Sr2P (P-3m1)
functional: r²SCAN+rVV10
states at Fermi level: 0.31 per eV per atom
unenhanced Sommerfeld coefficient: 2.22 mJ/(mol K²)

La5Pt3 (P63/mcm)
functional: DFT (r2SCAN)
field gradient Vzz (Pt): -18.0 ×10²¹ V/m²
field gradient's asymmetry (Pt): 0.76

Au2NbAl (P4/mmm)
functional: DFT (r2SCAN)
field gradient Vzz (Au): -2.92 ×10²¹ V/m²
field gradient's asymmetry (Au): 0.00
quadrupole coupling size (Au): 38.6 MHz
highest NQR line (Au): 19.3 MHz

CaSc2O4 (Cmcm), calcium self-interstitial, at the defect's most favorable μ limit
functional: r²SCAN with HSE06 band edges
remark: further charges may be stable
formation energy with Fermi level at valence band top (charge +1): 0.63 eV

HfFeIr4Zn2 (P4/mmm)
functional: r²SCAN + SOC
orbital moments (spins along c, Ir): 0.031 μB
orbital moments (spins along a, Hf): -0.009 μB
orbital moments (spins along a, Fe): 0.105 μB
orbital moments (spins along a, Ir): 0.029 μB

W2NiIr (Pmmm), 193Ir Mössbauer spectrum
functional: DFT (r2SCAN)
quadrupole splitting (Ir): -1.88 mm/s
field gradient Vzz (Ir): -11.0 ×10²¹ V/m²
field gradient's asymmetry (Ir): 0.84

Hf2Fe2CoIrAl2 (P-4m2), 193Ir Mössbauer spectrum
functional: DFT (r2SCAN)
quadrupole splitting (Ir): 0.29 mm/s
field gradient Vzz (Ir): 1.85 ×10²¹ V/m²
field gradient's asymmetry (Ir): 0.00

Zr2ON2 (P1), substitutional niobium on the zirconium site, 1a site (0.0, 0.49, 0.51), most favorable growth conditions for the defect
functional: r²SCAN with HSE06 band edges
remark: further charges may be stable
formation energy with Fermi level in mid gap: -0.16 eV